Calculated properties

amorphous SiO2 with 1.4 free OH per nm², etch step (*O)SiF3 + H2O(g) → *OH + SiF3(OH)(g) (H2O breaking the last Si-O back bond; once the site has reacted with 2 HF), at the Si that starts bonded to F at 1.56, F at 1.57, F at 1.58 and O at 1.59 Å, whose 1.59 Å bond breaks, 1.45 nm² cell
functional: r2SCAN+rVV10
remark: one patch of a glass that a learned potential made; one site of one small amorphous model; the surface is metastable, as it has a lower form; charges from the smooth valence density
Bader charge of the reacting Si atom at the transition state: 3.28 e
Bader charge of the reacting H atom at the transition state: 0.66 e